| Crystal | Symmetry | Functional | Density of states within about 0.2 eV of the Fermi energy [states/eV per atom] |
|---|---|---|---|
| Sc3Ir2Cd3 | P-62m, No. 189 | r2SCAN+SOC | 0.592 |